| Compound | System | Theory | Remark | Distance between the attacked Si and the Cl of the molecule [Å] |
|---|---|---|---|---|
| hydrogenated amorphous Si network (H₁₂Si₁₀₈) in which 10% of the atoms are H | reaction Si-H + HCl → Si-Cl + H2 of one molecule with one Si-H bond, at one 1.49 Å bond picked for a low transition state, with the attacked Si bonded to H at 1.49, Si at 2.40, Si at 2.44 and Si at 2.47 Å, and the leaving H to 1 Si, in the product | r2SCAN+rVV10 | a learned potential made the glass | 2.12 |